Computed values

1. BaZnB2O5 (C2): r²SCAN volume 13.2 Å³/atom
2. K3Cu3P2 (R-3m): DD-r2SCANH with spin-orbit coupling computed band gap 2.26 eV